Simulation summary

crystal; symmetry; method; shortest interatomic contact [Å]
RuNiSi2; P21; PBEsol; 2.356